DFT results

We ran DFT-r2SCAN on the (01-1) surface of Cs12TiSn3Te12 [P1] and found that its surface energy is 0.18 J/m2.
We ran DFT-r2SCAN on the neutral v(Zn) defect in Sc3Ag2Zn2 [Immm, orthorhombic] and found that its change of the net moment by a vacancy is 2.51 μB.
When zinc-blende CdS is calculated with r2SCAN+rVV10, the density is 4.80 g/cm³ and the cohesive energy is 2.97 eV/atom. Measurements on CdS (F-43m) find a density of 4.82 g/cm³ (cubic). Measurements on CdS (P63mc) find a cohesive energy of 132 kcal/mol.
We ran DFT-r2SCAN on CuSi2P3 [Cmc2_1, orthorhombic] and found that its formation energy is -0.26 eV/atom.